Computed values

AgOF2 in C2
functional: r²SCAN+rVV10
average QTAIM charge of Ag: 1.25 e
average QTAIM charge of O: 0.00 e
average QTAIM charge of F: -0.63 e

NaLaNb4O12 in I4/mmm
functional: r2SCAN
average QTAIM charge of Na: 0.91 e
average QTAIM charge of La: 2.21 e
average QTAIM charge of Nb: 2.93 e
average QTAIM charge of O: -1.24 e

Ti4MoBi in C2/m
functional: r2SCAN
average QTAIM charge of Ti: 0.65 e
average QTAIM charge of Mo: -1.37 e
average QTAIM charge of Bi: -1.23 e

Sc2Pt4Ga3 in No. 12
functional: r2SCAN
average QTAIM charge of Sc: 1.67 e
average QTAIM charge of Pt: -1.25 e
average QTAIM charge of Ga: 0.55 e

Li2CdW2O8 in No. 2
functional: r2SCAN
average QTAIM charge of Li: 0.91 e
average QTAIM charge of Cd: 1.42 e
average QTAIM charge of W: 3.09 e
average QTAIM charge of O: -1.18 e

Ti3Pt4 in No. 148
functional: r2SCAN
average QTAIM charge of Ti: 1.63 e
average QTAIM charge of Pt: -1.22 e

CaSc5Pd6 in No. 65
functional: r2SCAN
average QTAIM charge of Ca: 1.31 e
average QTAIM charge of Sc: 1.59 e
average QTAIM charge of Pd: -1.54 e

Ca4MgGa3 in P4/mmm
functional: r2SCAN
average QTAIM charge of Ca: 1.28 e
average QTAIM charge of Mg: -0.20 e
average QTAIM charge of Ga: -1.63 e

FeIr4CuGa2 in No. 123
functional: r2SCAN
average QTAIM charge of Fe: 0.91 e
average QTAIM charge of Ir: -0.73 e
average QTAIM charge of Cu: 0.34 e
average QTAIM charge of Ga: 0.84 e

Na2Cr3Te2Se4 in C2/m
functional: r2SCAN
average QTAIM charge of Na: 0.85 e
average QTAIM charge of Cr: 1.18 e
average QTAIM charge of Te: -0.72 e
average QTAIM charge of Se: -0.95 e

Mg2PtCu in No. 119
functional: r2SCAN
average QTAIM charge of Mg: 1.57 e
average QTAIM charge of Pt: -2.35 e
average QTAIM charge of Cu: -0.79 e

Ni2Pt in No. 12
functional: r2SCAN
average QTAIM charge of Ni: 0.27 e
average QTAIM charge of Pt: -0.53 e

ordered Ba0.5Ca0.5In0.5Ga0.5 in No. 216
functional: r2SCAN
average QTAIM charge of Ba: 1.04 e
average QTAIM charge of Ca: 1.33 e
average QTAIM charge of In: -1.22 e
average QTAIM charge of Ga: -1.16 e

CmTaO4 in No. 13
functional: r2SCAN
average QTAIM charge on Cm: 2.20 e
average QTAIM charge of Ta: 2.96 e
average QTAIM charge of O: -1.29 e

CaBO2(OH) in No. 4
functional: r2SCAN
average QTAIM charge of Ca: 1.64 e
average QTAIM charge of H: 0.62 e
average QTAIM charge of B: 2.41 e
average QTAIM charge of O: -1.56 e

La2ScAu3Ga4 in P-4m2
functional: r2SCAN
average QTAIM charge of La: 1.58 e
average QTAIM charge of Sc: 1.49 e
average QTAIM charge of Au: -1.36 e
average QTAIM charge of Ga: -0.14 e

LiFe3Cl8 in C2/m
functional: r²SCAN+U+rVV10
average QTAIM charge of Li: 0.91 e
average QTAIM charge of Fe: 1.47 e
average QTAIM charge of Cl: -0.67 e

GaAlN2 in P3m1
functional: r2SCAN
average QTAIM charge of Ga: 1.65 e
average QTAIM charge of Al: 2.48 e
average QTAIM charge of N: -2.07 e

LaMn5Ge3 in No. 63
functional: r2SCAN
average QTAIM charge of La: 1.58 e
average QTAIM charge of Mn: 0.41 e
average QTAIM charge of Ge: -1.21 e

Ca2Al3Si4 in No. 36
functional: r2SCAN
average QTAIM charge of Ca: 1.32 e
average QTAIM charge of Al: 0.86 e
average QTAIM charge of Si: -1.30 e

ScPt2Sn2 in No. 11
functional: r2SCAN
average QTAIM charge of Sc: 1.67 e
average QTAIM charge of Pt: -1.39 e
average QTAIM charge of Sn: 0.56 e

RbLiGaI3 in P21/m
functional: r²SCAN+rVV10
average QTAIM charge of Rb: 0.83 e
average QTAIM charge of Li: 0.89 e
average QTAIM charge of Ga: 0.55 e
average QTAIM charge of I: -0.76 e

Rh2Zn3Ga2 in No. 12
functional: r2SCAN
average QTAIM charge of Rh: -0.76 e
average QTAIM charge of Zn: 0.27 e
average QTAIM charge of Ga: 0.36 e

C24H20FeN10O2 in P-1
functional: r²SCAN+rVV10
average QTAIM charge of Fe: 1.60 e
average QTAIM charge of C: 0.47 e
average QTAIM charge of O: -1.29 e
average QTAIM charge of N: -1.41 e
average QTAIM charge of H: 0.19 e